First-principles data

Formula  Case  Functional  Shortest bond from adsorbate Si to surface Ni [Å]  Shortest bond from adsorbate Si to surface Si [Å]  Shortest bond from adsorbate H to surface Ni [Å]  Shortest bond from adsorbate Cl to surface Ni [Å]  Si-H bond length within the adsorbate [Å]  Si-Cl bond length within the adsorbate [Å]
SiH<sub>2</sub>Cl on NiSi<sub>2</sub>(111) with Si termination and an Ni precoverage of 15.6 per nm²  supercell area of 1.15 nm²  rev-vdW-DF2  2.29  2.89  1.67  2.38  1.63  2.16